At the r²SCAN level, Cd2Zn3Se3S2 in Cmc21 shows a bulk modulus K of 63 GPa. At the r²SCAN level, CaCu5-type Fe₅Th shows a bulk modulus K of 129 GPa.